compound, theory, remark, lowest optical phonon frequency at Γ (imaginary shown as negative) [1/cm]
rutile NiF2, PET-OMat-S (machine-learned potential), not the ground state, 88.49